InGaZnO4 (amorphous, low density, 5.53 g/cm³), In atom (bonded to 6 O at 2.11 to 2.34 Å), quenched sample no. 5, free of defects by r2SCAN with semicore states (remark: such values missed their lab check, which had only other elements; a learned potential made the glass) -> quadrupole coupling C_Q of ¹¹⁵In 180 MHz